S-substituted amorphous InGaZnO4 (7.7 O/nm² replaced, initially bare surface) (surface unit cell of 1.16 nm²) was studied in r²SCAN+rVV10 (remark: a rebuilt layer, which a real surface needn't reach; from a provisional projection; one patch of a glass that a learned potential made; the slab may be too thin), where its mean Zn–S ICOHP for added S bonded to 1 Ga and 2 Zn equals -2.15 eV, its mean S–Zn ICOBI bond order of added S atoms bonded to 1 Ga and 2 Zn equals 0.36, its ⟨ICOHP⟩_S–Ga for added S bonded to 1 Ga and 2 Zn equals -6.50 eV and its mean ICOBI(S–Ga) bond order, added S bonded to 1 Ga and 2 Zn equals 0.90.
gaseous RhF6 (name: rhodium hexafluoride) was studied in G0W0@ωB97X-D3(BJ)//ωB97X-D3(BJ) (remark: not checked against measurements), where its vertical ionization energy from occupied level 7 (counted from the HOMO, degenerate levels as one) equals 18.1 eV, its vertical ionization energy from occupied level 8 (counted from the HOMO, degenerate levels as one) equals 18.7 eV, its vertical ionization energy from occupied level 9 (counted from the HOMO, degenerate levels as one) equals 20.0 eV, its vertical ionization energy from occupied level 10 (counted from the HOMO, degenerate levels as one) equals 20.6 eV, its vertical ionization energy from occupied level 11 (counted from the HOMO, degenerate levels as one) equals 20.6 eV and its vertical ionization energy from occupied level 12 (counted from the HOMO, degenerate levels as one) equals 37.0 eV.
Within rev-vdW-DF2, the reaction HCl* → Cl* + H* on Ni-terminated δ-Ni2Si(100) (axes b < a < c) precovered with 2.9 PF3 per nm² (1.05 nm² cell) (remark: this method missed its lab check on clean surfaces' barriers; any barrier to entering the layer is left out) is found to have a TS energy vs. gas-phase reactant of -0.43 eV.
Within rev-vdW-DF2, an ordered monolayer of the carboxylic acid C13H23F3O2 (R-COOH → RCOO* + ½ H2, R = 12,12,12-trifluorododecyl) on clean cobalt (0001) surface (molecular coverage 3.17 nm⁻², 1 per periodic cell) (remark: this kind of calculation missed its lab check; such changes were mostly too negative) is found to have a change in work function after coating (Δφ) of -0.61 eV.
Within r2SCAN, Si_Rh in AlRh [Pm-3m] (remark: not checked against measurements) is found to have a dissolution energy of Si with elemental bulk Si and Rh as reference states of 3.84 eV.
Nb_Zr–H_i in m-ZrO2 (charge +1, spin 1/2, about C1 symmetry, nucleus: Nb with 7 O at 2.05 to 2.21 Å and 1 H at 2.34 Å, part of the defect and with the most spin) was studied in r²SCAN on HSE06 geometries, where its net unpaired spin inside the atomic Voronoi polyhedron equals 0.728 electrons.
gaseous SiOCl2 (name: dichlorooxosilicon) was studied in G0W0@ωB97X-D3(BJ)//ωB97X-D3(BJ), where its vertical ionization energy from occupied level 1 (counted from the HOMO, degenerate levels as one) equals 11.5 eV, its vertical ionization energy from occupied level 2 (counted from the HOMO, degenerate levels as one) equals 11.9 eV, its vertical ionization energy from occupied level 3 (counted from the HOMO, degenerate levels as one) equals 13.1 eV, its vertical ionization energy from occupied level 4 (counted from the HOMO, degenerate levels as one) equals 13.1 eV, its vertical ionization energy from occupied level 5 (counted from the HOMO, degenerate levels as one) equals 13.5 eV and its vertical ionization energy from occupied level 6 (counted from the HOMO, degenerate levels as one) equals 14.4 eV.
An O atom (bonded to 4 Ga; 3.22 Å from the defect) at interstitial H (charge -1; as a hydroxyl; nearest metals Ga at 2.6 Å, In at 2.7 Å, Ga at 2.8 Å, Ga at 3.1 Å and Ga at 3.2 Å) in amorphous oxide of In and Ga in the atomic ratio 1:5 was studied in LAK on r²SCAN geometries (remark: such values missed their lab check; a learned potential made the glass; metals trap two of the electrons, and in HSE06 such forms are almost never as stable as charge +1; includes a lasting rearrangement of the glass), where its ¹⁷O C_Q equals 3.17 MHz.
Within r²SCAN+rVV10//rev-vdW-DF2, SiCl2F adsorbed on Si/Ti-terminated Ti5Si3(0001) (remark: the same calculation in rev-vdW-DF2 missed its lab check; run without spin, with rev-vdW-DF2's change with spin added; the program warned about an electronic state) is found to have a formation energy relative to HF(g), SiH4(g), HCl(g) and H2(g) of -5.43 eV.
Within r²SCAN ΔSCF on r²SCAN+rVV10 geometries, a C atom (in a molecule with no bond to the surface; bonded to O and 2 C; one of 2 alike) of intact adsorbed 2,2,6,6-tetramethyl-3,5-heptanedione (enol) on NH2- and NH-covered beta-phase Si3N4(0001) (6.0 and 6.0 per nm², respectively) (adsorbate coverage of 0.67 per nm²) (remark: not checked against measurements) is found to have an initial-state part of the C 1s shift (relative to C bonded to O and 2 C in gaseous Hthd, a mean over 2 such atoms) of 0.09 eV.
Within one-shot HSE06 on r²SCAN+rVV10 orbitals and geometries, a freestanding (-111)-oriented monoclinic HfO2 (P21/c) thin film with a thickness of 6 cation layers (with 2 H2O taken up on each face, doped with 1 Si for Hf per 44 Å² cell, dopants in the middle layers) (remark: not checked against measurements) is found to have a solution energy with α-cristobalite consumed and monoclinic HfO2 released of 2.365 eV per Si.
The reaction O-Si(SiCl3)Cl2* + Me2NNH2 → O-Si(SiCl3)Cl(NHNMe2)* + HCl (co-reactant's ligand exchange; following O-H* + Si2Cl6 → O-Si(SiCl3)Cl2* + HCl; the grafted Si is bonded to one O of the surface; SiCl3 = trichlorosilyl) on SiO2(101) (α-cristobalite, 4.9 single silanols/nm²) (1.63 nm² surface cell) was studied in HSE06-D3(BJ)//r²SCAN+rVV10 with a ωB97M-V cluster correction (remark: r2SCAN+rVV10 missed its lab check on barriers; a higher saddle may lie on the way; no saddle was found), where its forward barrier from the adsorbed state equals 0.84 eV.
Within r²SCAN+rVV10, O at the coincidence interface of Cu(111) with two sheets of 2H-MoS2 (substituting on the most compressed Cu site, one solute atom per 1.04 nm², matched at 19:12 surface cells, rotated by 6.6°, MoS2 strained by -0.2% and -0.2%) (remark: not checked against measurements; an idealized interface, with no sites tried inside the MoS2) is found to have a segregation energy from interstitial solution in bulk copper (negative when the solute is bound) of 0.17 eV.
Within LAK with a full core hole on r²SCAN geometries, an O atom (neighbours Ga at 1.81 Å (which has 4 O), Ga at 1.89 Å (5 O), Ga at 2.02 Å (5 O)) in amorphous oxide of Ga and Zn in the atomic ratio 5:1 (quenched sample no. 1, free of defects, convolved with a 1 eV broadening function, energies calibrated on the observed peak of ZnO) (remark: such values missed their lab check; a learned potential made the glass) is found to have an O K-edge onset energy (σ = 0.25 Mb) of 532.77 eV, an O K-edge absorption centroid position in the 528–548 eV window of 538.95 eV, an O K-edge NEXAFS peak position (1st of 2) of 534.6 eV and a position of the 2nd of 2 oxygen K-edge absorption peaks of 547.4 eV.
Ir_Sn in rutile SnO2 (charge +1, S = 1, approximately D2h symmetry) was studied in r²SCAN on HSE06 geometries, where its sum of Ir atomic spin populations equals 1.13 electrons, its sum of O atomic spin populations equals 0.87 electrons and its sum of Sn atomic spin populations equals 0.00 electrons.
An O atom (bonded to 2 In and 2 Zn; 3.79 Å from the defect) at interstitial H (charge +1; as a hydroxyl; nearest metals Zn at 2.2 Å, Zn at 2.5 Å, In at 2.6 Å, In at 2.6 Å and In at 2.8 Å) in amorphous oxide of In and Zn in the atomic ratio 1:2 was studied in HSE06 on r²SCAN geometries (remark: such values missed their lab check; a learned potential made the glass), where its ¹⁷O C_Q equals 3.31 MHz.